Computed values

formula & space group & functional & max. principal BEC of V [e] \\
\hline
Cu$_3$VO$_6$ & Cmc2$_1$ & derived from Berry phases for the Born charges (r2SCAN+U) & 4.80 \\